First-principles data

rSCAN predicts that As<sub>2</sub>Ga<sub>2</sub>InP (Imm2) has an electron band mass of 0.06 m0.
PBE+D3(BJ) predicts that Al<sub>2</sub>BN<sub>4</sub>Sc (Cm) (in the GaAl<sub>2</sub>BN<sub>4</sub> lattice) (remark: doubtful) has an electron band mass of 1.21 m0.
RPBE gives Br<sub>4</sub>Cs<sub>2</sub>Pd (P4/mmm) an electron band mass of 1.46 m0.
PBE+D3(BJ) predicts that ordered Hf<sub>0.5</sub>Zr<sub>0.5</sub>S<sub>2</sub> (P-3m1) has an electron band mass of 0.58 m0.
PBE gives MgNa<sub>3</sub>Se<sub>4</sub>Y (P-43m) an electron band mass of 0.48 m0.
vdW-DF-C09 predicts that Mg2GeO2Se2 (Cm) (-4.5% uniaxial strain along [010], other dimensions held) has an electron band mass of 0.27 m0.
PBE predicts that Ba<sub>2</sub>O<sub>6</sub>SnTi (Amm2) has an electron band mass of 0.43 m0.
PBE gives ordered W<sub>0.75</sub>Mo<sub>0.25</sub>O<sub>3</sub> (R-3) ((11-20) plane strained biaxially by +2%, remaining dimensions unchanged) (remark: doubtful) an electron band mass of 0.23 m0.